[HSE06 hybrid DFT] ordered Ga0.25Al0.75P (P-43m), La(Al), alloy with an ordered atomic arrangement (remark: this charge state isn't settled): distance from the La atom to its nearest neighbour, P (charge +1) = 2.73 Å, displacement of the La atom from the lattice site (charge +1) = 0.58 Å, distance from the La atom to its nearest neighbour, P (charge 0) = 2.75 Å, displacement of the La atom from the lattice site (charge 0) = 0.08 Å